Calculations on a carbon dopant on an oxygen site paired with a titanium dopant on a hafnium site in ferroelectric orthorhombic hafnium oxide (charge +1, spin 1/2, on the O site with 3 Hf at a mean 2.10 Å, about C1 symmetry, nucleus: Hf with 7 O at 2.04 to 2.42 Å, 3.23 Å from the atom with the most spin) with DFT-HSE06 (remark: hardly checked against measurements for such a metal; this charge is never the stable one; the electron may be partly the host's own; the isotropic part lacks core polarization) yield an A_iso(¹⁷⁷Hf) of 24.4 MHz and a ¹⁷⁷Hf dipolar HFC A_dip (A∥ = A_iso + 2A_dip) of 1.42 MHz.